ZrCp(NMe2)3 adsorbed on fluorinated monoclinic HfO2(001), with 7.6 bridging F per nm², associative (non-dissociative) adsorption at 0.95 nm⁻² by r2SCAN+rVV10 (remark: one of several forms of this termination; the surface is metastable, as it has a lower form) → net charge of the adsorbed species by Bader partitioning 0.27 e, ΔE_vac on adsorption -1.21 eV
SiH3 adsorbed on amorphous Al2O3 with 7.2 OH per nm², coverage 0.90 per nm², intact by r2SCAN+rVV10 (remark: one small patch, and a learned potential made the glass; the surface is metastable, as it has a lower form) → net charge of the adsorbed species by Bader partitioning 0.80 e, ΔE_vac on adsorption 0.07 eV, modulus of the adsorbate's Hirshfeld-projected spin magnetic moment 0.11 μ_B
NiO(acac)/Ni(111) adsorption system, acac: acetylacetonate by rev-vdW-DF2 → net charge of the adsorbed species by Bader analysis -0.97 e, work-function difference between the surface with and without the adsorbate, one adsorbate per 0.85 nm² -0.95 eV, ω_max of the adsorbate (harmonic) 3038 cm⁻¹
IrHCl2 on Ir(111) by rev-vdW-DF2 (remark: some starts fell apart, so it may be short-lived) → net charge of the adsorbed species by Bader analysis -0.36 e, work-function difference between the surface with and without the adsorbate, one adsorbate per 1.03 nm² 0.34 eV, ω_max of the adsorbate (harmonic) 1582 cm⁻¹
adsorbed NH3 on Rh(111) with preadsorbed Cl at 4.0 atoms/nm², supercell area of 1.01 nm² by rev-vdW-DF2 → net charge of the adsorbed species by Bader analysis 0.20 e, adsorbate-induced work function change -0.60 eV, ω_max of the adsorbate (harmonic) 3445 cm⁻¹
PF adsorbed on RhSi(011) (MnP type, b < a < c setting) with Si termination by rev-vdW-DF2 → net charge of the adsorbed species by Bader analysis -0.27 e, work-function difference between the surface with and without the adsorbate, one adsorbate per 1.58 nm² 0.14 eV, ω_max of the adsorbate (harmonic) 719 cm⁻¹
Ta(NMe2)5 adsorbed on bare anatase TiO2(101), associative (non-dissociative) adsorption at 0.52 nm⁻² by r2SCAN+rVV10 → net charge of the adsorbed species by Bader partitioning 0.25 e, ΔE_vac on adsorption -0.77 eV
H adatom on Ru(0001) precovered with 5.0 H atoms per nm², supercell area of 1.59 nm² by rev-vdW-DF2 → net charge of the adsorbed species by Bader analysis -0.25 e, adsorbate-induced work function change 0.00 eV, ω_max of the adsorbate (harmonic) 1117 cm⁻¹
iPrOH adsorbed on Si0.5Ge0.5(100)-(2×1), with one Cl on each dimer atom, associative (non-dissociative) adsorption at 0.82 nm⁻² by r2SCAN+rVV10 (remark: one random arrangement of the alloy) → net charge of the adsorbed species by Bader partitioning -0.02 e, ΔE_vac on adsorption -0.41 eV
atomic F adsorbed on θ-TaN(0001), with a full layer of NH in the places of the next N, coverage of 1.12 nm⁻² by r2SCAN+rVV10 (remark: an idealized termination; at best metastable, as a reacted form is lower in r2SCAN+rVV10; a bond of the surface opens) → net charge of the adsorbed species by Bader partitioning -0.71 e, work function shift upon adsorption 0.35 eV, modulus of the adsorbate's Hirshfeld-projected spin magnetic moment 0.00 μ_B
SiF2 on bare CoSi2(111) terminated by a Si-Co-Si trilayer, associative (non-dissociative) adsorption at 0.91 nm⁻² by r2SCAN+rVV10 → net charge of the adsorbed species by Bader partitioning 0.16 e, work function shift upon adsorption 0.14 eV
CH2OH on the mixed aluminum/iridium-terminated IrAl (110) surface by rev-vdW-DF2 → net charge of the adsorbed species by Bader analysis -0.39 e, work-function difference between the surface with and without the adsorbate, one adsorbate per 1.02 nm² -0.57 eV, ω_max of the adsorbate (harmonic) 3570 cm⁻¹
CH3CHCHC on the mixed nitrogen/titanium-terminated TiN (100) surface by rev-vdW-DF2 → net charge of the adsorbed species by Bader analysis -0.60 e, work-function difference between the surface with and without the adsorbate, one adsorbate per 1.07 nm² 0.40 eV, ω_max of the adsorbate (harmonic) 2972 cm⁻¹
Al(CH3) on the mixed aluminum/nickel-terminated NiAl (110) surface by rev-vdW-DF2 → net charge of the adsorbed species by Bader analysis 0.85 e, work-function difference between the surface with and without the adsorbate, one adsorbate per 0.94 nm² -0.36 eV, ω_max of the adsorbate (harmonic) 3020 cm⁻¹
Pt(MeCp)(CH2)(CH3)2 adsorbed on Pt(111) by rev-vdW-DF2 → net charge of the adsorbed species by Bader analysis 0.28 e, work-function difference between the surface with and without the adsorbate, one adsorbate per 1.69 nm² -1.09 eV, ω_max of the adsorbate (harmonic) 3054 cm⁻¹
SF4 adsorbed on bare NiSi(010), in the setting Pnma, whose b is the shortest axis, coverage 0.89 per nm², intact by r2SCAN+rVV10 (remark: the thin slab distorts; the surface is metastable, as it has a lower form; at best metastable, as a reacted form is lower in r2SCAN+rVV10) → net charge of the adsorbed species by Bader partitioning -0.96 e, work function shift upon adsorption 0.63 eV